DFT results

gaseous norbornadiene⁺ (doublet, cation of: bicyclo[2.2.1]hepta-2,5-diene) was studied in ωB97X-D3(BJ), where its lowest sum of Hirshfeld atomic charges over one CH group equals 0.08 e, its maximum Hirshfeld partial charge among the CH groups equals 0.18 e, its Hirshfeld charge of the CH2 group equals 0.12 e, its minimum Hirshfeld spin population on a single CH group equals 0.02, its highest integrated spin density on one CH moiety (Hirshfeld partitioning) equals 0.24 and its CH2 group Hirshfeld spin population equals 0.01.
Within ωB97X-D3(BJ), gaseous CHF=CH (name: 2-fluorovinyl radical) is found to have a lowest sum of Hirshfeld atomic charges over one CH group of 0.01 e, a maximum Hirshfeld partial charge among the CH groups of 0.08 e, a F Hirshfeld charge of -0.09 e, a minimum Hirshfeld spin population on a single CH group of 0.07, a highest integrated spin density on one CH moiety (Hirshfeld partitioning) of 0.88 and a net Hirshfeld spin population at the F site of 0.05.
Within ωB97X-D3(BJ), gaseous benzotriazole is found to have a lowest sum of Hirshfeld atomic charges over one CH group of 0.00 e, a maximum Hirshfeld partial charge among the CH groups of 0.04 e, a Hirshfeld charge on each C atom that bears no H of 0.03 e, a Hirshfeld charge of the NH group of 0.13 e, a least positive Hirshfeld partial charge on a single nitrogen atom bearing no hydrogen of -0.15 e and a maximum Hirshfeld charge q of an individual N atom lacking a bond to H of -0.07 e.
gaseous furan was studied in ωB97X-D3(BJ), where its lowest sum of Hirshfeld atomic charges over one CH group equals -0.03 e, its maximum Hirshfeld partial charge among the CH groups equals 0.08 e and its O Hirshfeld charge equals -0.09 e.